Calculations on TiCoNiGe (space group F-43m, cubic) with r2SCAN yield a per-atom electron population of the occupied Ti(3d) states of 3.0, a centroid of the occupied Ti 3d PDOS (E_F = 0) of -2.84 eV, a per-atom electron population of the occupied Co(3d) states of 7.9, a centroid of the occupied Co 3d PDOS (E_F = 0) of -2.68 eV, a per-atom electron population of the occupied Ni(3d) states of 8.9 and a centroid of the occupied Ni 3d PDOS (E_F = 0) of -2.68 eV. With r2SCAN, we obtain for CaSc2Ni2 (space group P4/mbm, tetragonal) a per-atom electron population of the occupied Sc(3d) states of 1.9, a centroid of the occupied Sc 3d PDOS (E_F = 0) of -1.76 eV, a per-atom electron population of the occupied Ni(3d) states of 8.9 and a centroid of the occupied Ni 3d PDOS (E_F = 0) of -1.92 eV.